[HSE06 hybrid DFT] tetragonal Hg3STe2 in I-4m2, No. 119, (100) face, thickness t = 4.5 Å: ionisation energy = 5.48 eV
[AM05] tetragonal MnFe2Ni3 in P4/mmm, No. 123, Au-for-Ni substitution (Au_Ni) (site 4 of 4), 16.7% Au doping (remark: doubtful: the run may have ended in a false, metastable or unconverged electronic or spin state): density of states N(E) averaged over approximately E_F ± 0.4 eV = 2.240 states/eV per atom, total magnetic moment per cell = 0.002 μ_B, largest atomic spin magnetic moment = 0.001 μ_B
[HSE06 hybrid DFT] tetragonal Au5CuBi in P4/mmm, No. 123, Ag-for-Bi substitution (Ag_Bi), 1/4 substitution: density of states N(E) averaged over approximately E_F ± 0.4 eV = 0.281 states/eV per atom
[DFT (PBEsol)] rhombohedral Ta2Nb4MoC7 in R-3m, No. 166: elastic constant C33 = 563.3 GPa, elastic constant C44 = 258.8 GPa, Poisson's ratio (Voigt–Reuss–Hill average) = 0.235
[vdW-DF-cx] orthorhombic Sc3GaAlN5 in Imm2, No. 44: theoretical E_gap = 0.61 eV
[r2SCAN meta-GGA] tetragonal Mn2FeSi in I4/mmm, No. 139, neutral Mn on the Fe site (Mn_Fe), 32-atom host supercell, chemical potentials taken from the elemental phases (remark: doubtful: the cell may not be fully relaxed): defect formation enthalpy ΔH_f = 0.12 eV
[PBEsol+D3(BJ)] ZnTe in P-3m1, neutral Zn interstitial, 36-atom cell: total magnetic moment per cell = 0.000 μ_B, largest atomic spin magnetic moment = 0.000 μ_B
[OFR2] monoclinic Ga4BNP4 in Cm, No. 8, (010) face, thickness t = 5.4 Å (remark: doubtful: it includes the strain energy of another functional's geometry): surface energy σ = 0.86 J m⁻²
[DFT-LDA] triclinic ordered Ge2.5Si1.5C3 in P1, No. 1, neutral Si on the C site (Si_C) (site 4 of 6), 28 atoms per supercell: density of states N(E) averaged over approximately E_F ± 0.4 eV = 0.102 states/eV per atom
[DFT-LDA] orthorhombic GaB2As2Sb in Imm2, No. 44, (100) face, thickness t = 7.1 Å: ionisation energy = 4.83 eV
[N12-SX] MgCd2S3, (10-10) film, about 10 Å thick ({211} on the underlying cubic axes), with Hg for the outermost Cd: ionisation energy = 5.82 eV
[DFT (PBEsol)] Y5P4Sb in R-3m, C substituting for P (site 1 of 2), 1 in 12: substitution energy = 3.42 eV
[HSE06 hybrid DFT] tetragonal MgAl2O4 (magnesium aluminium oxide) in I41/amd, No. 141, Pd-for-Mg substitution (Pd_Mg), 1/4 substitution (remark: doubtful: the run may have ended in a false, metastable or unconverged electronic or spin state): theoretical maximum bandgap in the neighbourhood of the Fermi energy = 2.060 eV, theoretical HOMO-LUMO energy gap ΔE_HL = 0.000 eV
[MEAM (force field)] orthorhombic Cr4Ni in Fmmm, No. 69: volume = 11.7 A^3/atom
[vdW-DF-cx] monoclinic HfAu4Hg in C2/m, No. 12: density of states N(E) averaged over approximately E_F ± 0.4 eV = 0.332 states/eV per atom
[r2SCAN meta-GGA] Sc10Ge3As3 in P-62m, neutral Ge-on-As antisite, 32-atom cell: density of states N(E) averaged over approximately E_F ± 0.4 eV = 0.658 states/eV per atom
[HSE06 hybrid DFT] W6Ag in C2/m (remark: doubtful: it includes the strain energy of another functional's geometry): ΔH_f = 0.40 eV atom⁻¹
[DFT (PBEsol)] tetragonal Ga2GeTe in I-42d, No. 122: compression modulus = 52 GPa
[DFT (PBEsol)] tetragonal Mg2HgZn2Se5 in I-4m2, No. 119, (100) face, thickness t = 4.1 Å: ionisation energy = 5.59 eV
[HSE06 hybrid DFT] tetragonal RaPo3 in P4/mbm, No. 127, (100) face, thickness t = 8.2 Å: theoretical E_g^dir = 1.439 eV
[HSE06 hybrid DFT] cubic Cs2MnBr6 in Fm-3m, No. 225, (111) face, thickness t = 12.2 Å: ionisation energy = 6.79 eV
[optB88-vdW] orthorhombic MnTe2 (manganese ditelluride) in Cmcm, No. 63, Nb-for-Mn substitution (Nb_Mn), 1/8 substitution: density of states N(E) averaged over approximately E_F ± 0.4 eV = 0.417 states/eV per atom, spin polarisation in the vicinity of the Fermi level = -9.81 %, total magnetic moment per cell = 2.521 μ_B, largest atomic spin magnetic moment = 3.196 μ_B
[r2SCAN meta-GGA] rhombohedral Hf2Ta2C3 in R3m, No. 160: lattice constant a = 3.203 Å, c = 31.05 Å, ρ_calc = 13.63 g cm⁻³, nearest-neighbor distance averaged over all atoms = 2.220 Å, closest atom–atom distance = 2.144 Å
[r2SCAN+SOC] Hg2Zn3Te5 in Cm, neutral Te interstitial, 30-atom cell, from the pure elements (remark: doubtful: it includes the strain energy of another functional's geometry): defect formation enthalpy ΔH_f = 1.97 eV
[DFT (PBEsol)] monoclinic Tl6SePo2 in C2/m, No. 12: lattice constant a = 17.39 Å, cell parameter along the b axis = 4.552 Å, c = 8.014 Å, ρ_calc = 9.024 g cm⁻³, nearest-neighbor distance averaged over all atoms = 3.109 Å, β angle of the conventional unit cell = 90.94 degrees
[DFT (PBEsol)] In4GaTe3Se2 in R-3m, (11-20) surface, 6.3 Å film: density of states N(E) averaged over approximately E_F ± 0.2 eV = 0.264 states/eV per atom
[MACE-MPA-0 (machine-learned potential)] hexagonal CaMg6Y2 in P6/mmm, No. 191: lowest optical phonon frequency at Γ (imaginary shown as negative) = 78.21 cm-1
[r2SCAN meta-GGA] tetragonal CaLa2Cu2O6 in I4/mmm, No. 139, (101) face, thickness t = 7.4 Å: theoretical E_gap = 0.00 eV
[PET-OMat-S (machine-learned potential)] tetragonal Ga2Se2Te in I41md, No. 109, In-for-Ga substitution (In_Ga), 1/12 substitution: substitution energy = 0.13 eV
[PET-OMat-S+D3(BJ) (machine-learned potential)] monoclinic Sb4Te3 in C2/m, No. 12, Sn-for-Sb substitution (Sn_Sb) (site 4 of 4), 1/24 substitution: substitution energy = -0.56 eV
[HSE06 hybrid DFT] CrCo2Ge in Fm-3m, (110) surface, 4.0 Å film: theoretical E_gap = 0.00 eV
[r2SCAN meta-GGA] In6P2As3Sb in P1, neutral Sb-on-As antisite (site 1 of 3), 24-atom cell: mean outward relaxation of the nearest neighbours around the defect = 0.117 Å, maximum change in position of a host atom = 0.140 Å